formula	symmetry	functional	remark	ΔHf [eV per atom]
InGa2P2Sb	Cm, No. 8	LDA	doubtful: it includes the strain energy of another functional's geometry	-0.15
BaHfSb2O8	C2/m, No. 12	GGA-PBEsol	doubtful: two programs disagree under PBEsol	-2.09
TiW2C2	Immm	r²SCAN	-	-0.37
NaO2F2	C2/m, No. 12	GGA-PBEsol	-	-1.09
CaAu2O4	I41/a	r²SCAN+D3(BJ)	-	-1.26
Cu3TaSeS2Te	Cm, No. 8	TM	-	-0.46
L10 VPt	-	PET-OMat-S (machine-learned potential)	-	-0.56
TiCoSi	P-62m	r²SCAN	-	-0.74